Computed values

HISS+SOC run on Mo3Te2SSe3 (space group Cm) (remark: doubtful: it includes the strain energy of another functional's geometry) finished: excess enthalpy over a mechanical mixture of Cm MoSSe and Cm MoTeSe = 1.054 meV/atom